Calculated properties

An ordered monolayer of the thiol C11H24OS (R-SH → RS* + ½ H2, R = 11-hydroxyundecyl) on unmodified tantalum (110) (grafting density 4.35 molecules/nm², 1 per simulation cell) was studied in rev-vdW-DF2, where its number of gauche dihedrals in the tail chains equals 0 per cell, its average number of molecule–surface bonds equals 4 per molecule and its average adsorbate–substrate bond length d(S–Ta) equals 2.59 Å.
An ordered monolayer of the carboxylic acid C3H6O2 (R-COOH → RCOO* + ½ H2, R = ethyl) on adsorbate-free RuAl(110) (grafting density 3.99 molecules/nm², 1 per simulation cell) was studied in optB88-vdW on rev-vdW-DF2 geometries (remark: not checked against measurements; r2SCAN+rVV10's magnetism here may be an artefact), where its energy change per molecule on reaction of the gas with the uncoated surface (negative if energy is released) equals -1.55 eV.
a shorted capacitor of polar (Pca21) Hf0.5Zr0.5O2 (001) on Ti-ended TiN(111) and under Pd(111) (8 cation planes thick, ordered alloy, rock-salt TiN and fcc Pd strained to fit the film, abrupt single-domain model, polarization counted from cubic fluorite, polarized away from the top interface) was studied in PBEsol with a finer k-mesh on r2SCAN+rVV10 geometries (remark: the same calculation in HSE06 missed its lab check; the top electrode is strained by up to 5.4%; the film became distorted at an interface), where its conduction-band offset from the electrode Fermi level (P away from the interface) equals 1.87 eV, its n-type SBH (polarization into the interface) equals 0.33 eV, its Φp (P pointing away from the interface) equals 2.11 eV and its hole SBH at the interface on the head side of the polarization vector equals 3.65 eV.
Within HSE06 ΔSCF on r2SCAN geometries, an O atom (neighbours Ga at 1.87 Å (which has 4 O), Zn at 1.94 Å (4 O), Zn at 2.02 Å (4 O), Zn at 2.06 Å (4 O)) in amorphous Ga-Zn-O with Ga:Zn = 1:2 (quenched, defect-free, sample ID 6) (remark: not checked against measurements; a learned potential made the glass) is found to have an EB(O 1s) − ⟨EB(O 1s, defect-free film)⟩ of 0.50 eV.
W on Hf's site next to interstitial H in monoclinic HfO2 (P21/c) (charge -1, spin 1, about C1 symmetry, nucleus: O with 3 Hf at 2.15 to 2.19 Å and 1 W at 2.28 Å, 2.28 Å from the atom with the most spin) was studied in r2SCAN on HSE06 geometries, where its eQV_zz/h at the ¹⁷O nucleus equals -0.52 MHz and its N↑ − N↓ in the atom's Voronoi cell equals 0.060 electrons.
Within r2SCAN meta-GGA, an O atom (bonded to 2 In and 2 Zn; 3.87 Å from the defect) at an O vacancy holding two H (charge +2; as one H on metal and a hydroxyl; the missing O was bonded to 2 In and 2 Zn; nearest metals Zn at 1.9 Å, In at 2.2 Å, In at 2.5 Å, Zn at 2.6 Å and Ga at 3.3 Å) in In-Ga-Zn oxide (amorphous, 1:1:2 metal atomic ratio) (remark: not checked against measurements; a learned potential made the glass; without the cell's charged background, about 0.2 eV higher per unit of positive charge; with the core hole its sign may differ) is found to have an initial-state O 1s core-level shift (CLS) from the mean O binding energy in the defect-free film of -0.22 eV and an initial-state O 1s core-level binding energy shift relative to the same atom in the defect-free structure of 0.43 eV.
SiH2I2 adsorbed on the PF3-precovered Si-terminated Mo3Si(110) surface (3.7 PF3/nm²) (slab cell with a surface area of 1.35 nm²) was studied in r2SCAN+rVV10//rev-vdW-DF2 (remark: the same calculation in rev-vdW-DF2 missed its lab check on clean surfaces; the layer rearranges into a higher form than its reference, and a lower one may exist), where its adsorption energy, with more negative values meaning stronger binding equals -0.97 eV.
Vacancy-mediated Li diffusion in trigonal V2N (P-31m, #162) (V-site substitutional–vacancy pair, vacancy also on the V site) was studied in RPBE on r2SCAN geometries (remark: not checked against measurements; a structure wasn't relaxed in its final electronic state; activation energies built on it missed their lab check), where its migration energy in the (001) plane equals 2.85 eV, its upper limit on the migration energy for diffusion in all three dimensions equals 2.92 eV and its highest transition-state energy among the impurity hops, referenced to the ground-state impurity–vacancy complex equals 1.34 eV.
The 18 O atoms (those within 4 Å of the defect) at an O vacancy with one H 2.4 Å away (charge -1; as H on metal; the missing O was bonded to 1 Ga and 2 Zn; the metals nearest to the vacant site are Ga at 1.4 Å, Zn at 1.6 Å, Zn at 1.7 Å, Ga at 3.3 Å and Ga at 3.4 Å) in amorphous Ga-Zn-O with Ga:Zn = 1:1 was studied in r2SCAN meta-GGA (remark: not checked against measurements; a learned potential made the glass; metals trap two of the electrons; without the cell's charged background, about 0.2 eV higher per unit of positive charge), where its mean initial-state ΔEB(O 1s) relative to the same atoms with no defect equals -0.21 eV.
A C atom (in CH3In; bonded to 3 H and In) of reacted InMe3 (split into CH3In (on Pd) and 2 × CH3 (on Pd)) on Pd(111) (clean surface) (surface coverage 0.95 nm⁻²) was studied in RPBE ΔSCF on r2SCAN+rVV10 geometries (remark: its lab check passed, but had no case like this; other products may be lower; a charge-transfer final state, so the main line may lie higher), where its EB(C 1s) (EF = 0, calibrated to one experimental line) equals 283.66 eV.
Within RPBE + harmonic transition-state theory on rescaled r2SCAN geometries and vibrations, diffusion of interstitial He in hexagonal VSi2 (P6222, #180) (in the direction of most rapid transport, [001]) (remark: not checked against measurements; rough, as the barrier is comparable to kT; most of the impurity would be trapped at vacancies, so a measured diffusivity would be lower; reaching this path from the most stable site may cost more) is found to have a log10 of the diffusion coefficient in m²/s at 100 °C of -7.4, a log10 of the diffusion coefficient in m²/s at 400 °C of -7.0, a log10 of the diffusion coefficient in m²/s at 800 °C of -6.9, a diffusion activation energy Q (from the slope of the Arrhenius plot at 400 °C) of 0.05 eV and a log10 of the diffusion pre-exponential factor D0 (m²/s) at 400 °C of -6.6.
Within RPBE on r2SCAN geometries, diffusion of interstitial Fe in orthorhombic Mo2C (Pbcn, #60) (axes a < c < b) (remark: not checked against measurements) is found to have a migration energy in the (010) plane of 0.76 eV, a migration energy for three-dimensional diffusion of 1.01 eV and a highest saddle-point energy along the Fe diffusion path relative to bulk Fe of 4.50 eV.